Computed values

orthorhombic TaV$_2$W$_3$ (Cmmm), (010) face, 8.9 Å thin film by DFT-LDA → work function Φ 5.0 eV
D022 Al$_3$Ti, Hg replacing Al (site 2 of 2), substituted fraction x = 1/27 by SCAN → electronic density of states near the Fermi level (within about 0.4 eV) 0.456 states/eV per atom
tetragonal Cu$_2$Si$_2$Th (I4/mmm), (100) face, 4.1 Å thin film by r2SCAN+D3(BJ)-ATM → work function Φ 4.0 eV
trigonal C$_2$SiZr (P3m1), (11-20) face, 8.2 Å thin film by HSE06@PBE (remark: doubtful: the cells may differ in a second way, such as a distortion that only some of them made, so their differences needn't come from the stated change) → theoretical minimum direct band gap 1.180 eV